DFT results

crystal, symmetry, case, method, remark, formation energy per atom [eV atom⁻¹], experimental value
Ag7Ni2, I4/mmm, initial space group: Immm, PBEsol, -, 0.1, -
V3As2, P4/m, -, rSCAN, doubtful: it includes the strain energy of another functional's geometry, -0.6, -
LaPt4Si, Cmmm, -, PBEsol, -, -0.9, -
Ti3Co3Cu4, P3m1, -, optPBE-vdW, doubtful: it includes the strain energy of another functional's geometry, 0.1, -
Zr3Si5C6Ge2, P3m1, -, r²SCAN-L, doubtful: it includes the strain energy of another functional's geometry, 0.0, -
V2Fe3Pt3, Pmmm, -, MACE-MPA-0 (machine-learned potential), -, -0.4, -
Ag2SnSiTe4, Ama2, -, HSE06, doubtful: it includes the strain energy of another functional's geometry, -0.1, -
K2GeBr6, I4/m, -, PBEsol, -, -1.2, -
MgHg2Zn2Te5, C2221, -, HSE06, -, -0.6, -
LaC2, Fm-3m, -, r2SCAN, -, 1.8, LaC2 (I4/mmm): formation enthalpy = -0.246 eV/atom (298 K)
ScPdNiGa, P63mc, -, PBEsol, -, -0.7, -
LuCuO2, R-3m, -, HSE06, doubtful: it includes the strain energy of another functional's geometry, -2.5, -
RuNi12Ga3, P4/mmm, -, PBEsol, -, -0.2, -
AgPbTeF, P4/nmm, -, BEEF-vdW, -, -1.0, -
HAlSeO5, C2/c, -, PBEsol, -, -1.5, -
Cu2ZnZrSe4, Ama2, -, r2SCAN, -, -0.8, -
HfNbS3Te, P3m1, -, r²SCAN+rVV10, -, -1.3, -
NiAuAgIn2, P3m1, -, LAK, doubtful: it includes the strain energy of another functional's geometry, 0.0, -
SrP, C2/m, -, PET-OMAD-S (machine-learned potential), -, -0.9, -
ScRhNiSn, F-43m, -, RPA@r²SCAN, -, -0.7, -
Mg2AgO6Br, R3, -, SevenNet-l3i5 (machine-learned potential), -, -0.8, -
Hf5TaNbC3, P3m1, -, HSE06, doubtful: it includes the strain energy of another functional's geometry, -0.5, -
W3Pd2, I4/mmm, -, PBEsol, -, 0.1, -
ZrNi4S4, I-42m, -, SevenNet-l3i5 (machine-learned potential), -, -0.6, -
Ni5GaSi, P4/mmm, -, TM, -, -0.4, -
TiMo2TaTe8, P-6m2, -, vdW-DF3-opt1, -, -0.3, -
InCdCrBr6, P312, -, PBEsol, -, -0.9, -
Zr3FeSe6, R-3, -, PBEsol, -, -1.2, -
RuF2I2, Cmmm, -, r2SCAN, doubtful: it includes the strain energy of another functional's geometry, -1.2, -
GaAlN2, Cm, -, LDA, doubtful: it includes the strain energy of another functional's geometry, -1.2, -
Pb2Ge4SeTe5, C2/m, -, PBEsol, -, -0.2, -
Sc3Li4, I4/mmm, -, PBEsol, -, 0.1, -